DFT results

| Formula | Method | Ideal work of separation (unrelaxed) [J/m2] | Monolayer–substrate separation [Å] | Work function Φ of the contact [eV] | Vacuum level shift on adding the 2D layer [eV] |
|---|---|---|---|---|---|
| monolayer ZrSe2 on TiS2 | r²SCAN+rVV10 | 0.254 | 3.29 | 6.01 | -0.131 |